First-principles data

SiBrCl3 on the Si-terminated (021) facet of TiSi2 in the C49 structure (axis convention a < c < b); rev-vdW-DF2; adsorbate Cl–Si bond length: 2.04 angstrom; adsorbate Si–Br bond length: 2.21 angstrom